| Crystal | Space group | System | Method | Density of states N(E) averaged over approximately E_F ± 0.4 eV [states/eV per atom] |
|---|---|---|---|---|
| Sn2In3RhLa3 | P31m | - | GGA-PBEsol | 0.474 |
| Zn2AgMg5 | I4/mcm | Cd replacing Zn, x_Cd = 25% | HSE03 | 0.302 |
| Ca2Au4Ga3Sn | P-4m2 | - | HSE | 0.334 |
| Ti4GeSb7 | Pm | neutral Ti-site vacancy (site 4 of 4), 24 atoms per supercell | DFT-LDA | 0.517 |